DFT results

Within r²SCAN ΔSCF on r²SCAN+rVV10 geometries, an Al atom (in C2H6Al; bonded to 2 C, and to 2 O of the surface) of the adsorbed product of the step O-SiMe3* + AlMe3 → O-AlMe2* + SiMe4 (earlier: SiMe3(NMe2) binds at O-H and loses NMe2 as HNMe2) on (0001)-oriented α-Al$_{2}$O$_{3}$ with its surface hydroxylated to 15.3 bridging OH per nm² (adsorbed at a surface density of 0.73 × 10¹⁴ per cm²) (remark: its lab check passed, but had no case like this; its calibration, in a metal, may not carry over; the product may have lower forms) is found to have a core-level Al 2p3/2 binding energy (from the vacuum level of the adsorbate-free surface, calibrated to one measured line) of 77.24 eV.